Simulation summary

Calculations on the reaction [C4H7O]* + Ru(dmbd)(CO)3 → [C4H7O]Ru(dmbd)(CO)2* + CO (Ru(dmbd)(CO)3 = tricarbonyl(2,3-dimethylbutadiene)ruthenium) at a full inhibitor layer of butanal (bound by butanal → C4H7O* + ½ H2; 3.8 per nm²) on bare Ru(0001) (1.57 nm² cell, gas at 10 Pa) with transition-state theory on optB88-vdW//r²SCAN+rVV10 (remark: not checked against measurements; a spectator ligand has slipped on or left its metal; from a constrained structure, not a true saddle; the constraint may raise the top; the products lie above the transition state; with estimated vibrations) yield a log10 of the site-normalized net reaction rate in s⁻¹ at 150 °C, with competing channels neglected of -25.4, a log10 of the site-normalized net reaction rate in s⁻¹ at 250 °C, with competing channels neglected of -20.7 and a log10 of the site-normalized net reaction rate in s⁻¹ at 350 °C, with competing channels neglected of -17.5.

With LAK on r²SCAN geometries, we obtain for an O atom (neighbours Ga at 1.84 Å (which has 4 O), Ga at 1.95 Å (4 O), Ga at 2.06 Å (5 O); 3.09 Å from the defect) at an O vacancy holding one H (charge 0; as H on metal; the missing O was bonded to 3 Ga; nearest metals Ga at 1.6 Å, Ga at 2.0 Å, Ga at 2.1 Å, Ga at 3.3 Å and Ga at 3.4 Å) in Ga$_2$O$_3$ in the amorphous state (remark: a learned potential made the glass; this form is never the stable one in HSE06) a s-channel spin population in the atom's projector augmented-wave sphere of 0.006 electrons and a l = 1 projected spin population in the atom's PAW augmentation sphere of 0.040 electrons.

Calculations on the removal of one surface atom as CF4(g) on diamond(100)(2×1) + 19.8 F/nm², adsorbed on the bare symmetric-dimer surface (A = 1.01 nm² per surface cell) with r²SCAN+rVV10 (remark: not checked against measurements; a rebuilt layer, which a real surface needn't reach; an upper bound; r2SCAN+rVV10's magnetism here may be an artefact; this coverage is unstable against its neighbours, or a lower structure was missed) yield an energy of removal at the most favourable site found, using surface ligands where any are needed of -0.61 eV.

Calculations on the reaction Al(CH3)2Cl2* + RhCl2* → Al(CH3)Cl2* + Rh(CH3)Cl2* on Al/Rh-terminated RhAl(110) with r²SCAN+rVV10//rev-vdW-DF2 (remark: this method puts whole depositions too far uphill) yield a reaction energy with each species adsorbed separately of -0.24 eV.

With r2SCAN, we obtain for the point defect Cl$_{i}$ in hexagonal niobium disilicide [P6$_2$22] (remark: not checked against measurements; a host atom left its site as it relaxed) a formation energy above that of the most favorable Cl site, at the Nb-rich extreme where the formation energy of a native defect falls to zero of 4.71 eV, a formation energy above that of the most favorable Cl site, at the Si-rich extreme where the formation energy of a native defect falls to zero of 3.68 eV and an E$_f$ − E$_f$,min for Cl sites at mid-range chemical potentials of 3.57 eV.

With ωB97M-V//ωB97X-D3(BJ), we obtain for the gas-phase reaction CH3C(O)OH + cyclo[OSiH2OSiH2OSiH2OSiH2] → CH3C(O)OSiH2OSiH2OSiH2OSiH2OH (second reactant: a molecular model of a siloxane ring of four Si; surface modeled: silica) (remark: not checked against measurements) a heat of reaction ΔH at 298 K of -11.4 kJ/mol, a molar Gibbs energy change on reaction at 100 °C and a pressure of 1 bar of 48.8 kJ/mol, a molar Gibbs energy change on reaction at 200 °C and a pressure of 1 bar of 65.3 kJ/mol, a molar Gibbs energy change on reaction at 300 °C and a pressure of 1 bar of 81.6 kJ/mol and a molar Gibbs energy change on reaction at 400 °C and a pressure of 1 bar of 97.7 kJ/mol.

With r2SCAN, we obtain for Ta at the Cu(111)/TiN(111) coincidence interface with Ti-terminated TiN (most favourable interstitial site, a single solute atom per 0.66 nm², 4:3 in-plane cell ratio, misoriented by 30°, TiN strained -2.4%/-2.4%) (remark: not checked against measurements; an idealized interface, with no sites tried inside the TiN) a solute binding energy relative to a substitutional site in bulk Cu, negative if bound of 0.86 eV.

With ωB97X-D3(BJ), we obtain for the reactant complex of the gas-phase reaction MoO2Br2 + Si(OH)(OSiH3)3 → MoO2(OSi(OSiH3)3)Br + HBr (singlet; second reactant: a molecular model of a lone silanol; surface modeled: silica) a S − ΣS(free reactants) at 298 K, 1 bar of -205.4 J/(mol K) and a net charge of the first reactant fragment from Hirshfeld population analysis of -0.03 e.

With r2SCAN, we obtain for orthorhombic RhYSi [Pnma] (relaxed using the r2SCAN functional, b the shortest axis and c the longest) a mean Fermi velocity v$_F$ of 3.98 ×10⁵ m/s.

Calculations on an N atom (bonded to 2 C and Zr) of intact adsorbed Zr(NEtMe)4 on bare, unpassivated (0001) surface of the α polymorph of Al$_2$O$_3$ (at a coverage of 0.73/nm²) with r²SCAN ΔSCF on r²SCAN+rVV10 geometries (remark: its lab check passed, but had no case like this) yield a N 1s binding energy (referenced to the vacuum level of the adsorbate-free surface, calibrated to one measured line) of 402.68 eV.

Calculations on the N_O defect in a-In-Ga-Zn-O with a cation ratio of In:Ga:Zn = 5:1:3 (where the removed O had bonds to Ga (1.92 Å), Zn (2.14 Å) and In (2.26 and 2.28 Å)) with HSE06 (relaxed in HSE06) (remark: a learned potential made the glass; not checked against measurements, and a related check on crystals missed; one site in one model) yield a U_eff of -1.01 eV.

With r²SCAN+rVV10//rev-vdW-DF2, we obtain for the surface reaction CH$_2$CC(ads) → CH$_2$C(ads) + C(ads) on Ru/Si-terminated, CsCl-structured RuSi(110) (remark: not checked against measurements) a reaction energy with each species adsorbed separately of -0.04 eV.